Q: What does TASK on r2SCAN+rVV10 geometries give for a wurtzite Al0.67Sc0.33N(0001) film sandwiched between two Pt(111) electrodes under short-circuit boundary conditions (8 cation planes thick, ordered alloy with zigzag chains of the rarer cation, fcc Pt strained to fit the film, abrupt single-domain model, with 1 N removed and 1 O added for each outermost cation at its top interface) (remark: not checked against measurements; a band edge is near the Fermi level in r2SCAN+rVV10, so carriers may spill into the film)?
A: The polarisation-induced change in mean electron barrier Δφn (both interfaces, up state minus down state) is -1.40 eV.

Task: estimate the RPBE on r2SCAN+rVV10 geometries result for a shorted capacitor of polar (Pca21) Hf0.5Zr0.5O2 (001) between Mo(110) electrodes (8 cation planes thick, ordered alloy, bcc Mo strained to fit the film, abrupt single-domain model, polarization counted from cubic fluorite, with Ti in place of the metal of the electrode's first plane at its top interface) (remark: not checked against measurements; a band edge is near the Fermi level in r2SCAN+rVV10, so carriers may spill into the film; electrons in the film probably pin an interface's barrier).
Answer: polarisation-induced change in mean electron barrier Δφn (both interfaces, up state minus down state) -0.41 eV

Task: estimate the r2SCAN+rVV10 result for an orthorhombic (Pca2_1) ZrO2(001) ferroelectric capacitor with W(110) electrodes at zero bias (8 cation planes thick, bcc W strained to fit the film, abrupt single-domain model, polarization counted from cubic fluorite, with 1/2 O added for each outermost cation at its top interface) (remark: not checked against measurements).
Answer: polarisation-induced change in mean electron barrier Δφn (both interfaces, up state minus down state) -0.32 eV, energy difference between the two polarisation directions (upward minus downward) -0.08 J m-2 and top-electrode voltage that equalises the energies of the two polarisation states (to first order) 0.07 V

Q: What does RPBE on r2SCAN+rVV10 geometries give for a shorted capacitor of polar (Pca21) HfO2 (001) between Ti-ended TiN(111) electrodes (8 cation planes thick, rock-salt TiN strained to fit the film, abrupt single-domain model, polarization counted from cubic fluorite, with 1 O removed for each outermost cation at its top interface) (remark: not checked against measurements; electrons in the film probably pin an interface's barrier)?
A: The polarisation-induced change in mean electron barrier Δφn (both interfaces, up state minus down state) is -0.59 eV.